First-principles data

When Mn2FeNi4Cd4 (space group P4/mmm) is calculated with r²SCAN, the shear modulus is 29 GPa and the Young's modulus is 75 GPa. We ran r²SCAN on ZnBe2S3 (zinc beryllium sulfide) (space group P3_1, no. 144) and found that its energy separation to the next conduction band at the CBM is 0.06 eV, its minimum energy spacing between the highest and second-highest valence bands near the band edge is 0.00 eV, its m_h* along the lightest direction is 0.90 m0, its effective hole mass m_h* along the direction of largest mass is 1.64 m0, its absolute VBM offset between spin channels is 0.00 eV and its vertical energy spacing from the valence band edge to the next band below is 0.00 eV. We ran r²SCAN on KY2AuO4 (potassium yttrium gold oxide) (space group P-3m1, no. 164) (remark: or more) and found that its effective hole mass m_h* along the direction of largest mass is 50 m0. We ran r²SCAN on Zr2NiP2 (zirconium nickel phosphide) (space group P6_3/mmc, no. 194) and found that its volume per atom is 16.1 A^3/atom. When MgHfO3 (magnesium hafnium oxide) (space group R-3, no. 148) is calculated with HSE, the theoretical minimum vertical gap between the valence and conduction bands is 6.80 eV, the theoretical band gap in the presence of spin-orbit coupling is 6.75 eV, the mass density is 7.25 g cm⁻³ and the energy above the convex hull of competing phases is 55 meV/atom. When a (010)-oriented surface of FeVO4 (iron vanadium oxide) (space group Cmcm, no. 63) is calculated with r²SCAN+U, the surface energy σ is 0.63 J m-2. When Cd5Hg5S8Te2 (space group P2_1, no. 4) is calculated with r²SCAN+rVV10, the bulk elastic modulus is 56 GPa. When LuAG (Al5Lu3O12) is calculated with r²SCAN, the magnetic moment is 0.00 μ_B/atom. We ran r²SCAN on Tl2Ni3CoS6 (thallium nickel cobalt sulfide) (space group P-3m1, no. 164) and found that its formation energy from the elements is -0.47 eV atom⁻¹. We ran r²SCAN on Ti3Ru6AlSi2 (titanium ruthenium aluminum silicide) (space group C2/m, no. 12) and found that its shear modulus is 128 GPa and its Young's modulus is 328 GPa. When Sc3O (scandium oxide) (space group P-3m1, no. 164) is calculated with r²SCAN, the weighted surface energy of the Wulff shape is 0.75 J m-2, the area fraction of the dominant facet family in the Wulff shape is 56 %, the ECS flatness is 2.88, the particle elongation (Gibbs–Wulff construction) is 1, the Wadell sphericity of the Wulff polyhedron is 0.76 and the formation energy of a 5 nm nanoparticle is -1.398 eV atom⁻¹. When CsGaSb2 (cesium gallium antimonide) (space group P4_2/mnm, no. 136) is calculated with r²SCAN+rVV10, the theoretical bandgap energy is 1.29 eV.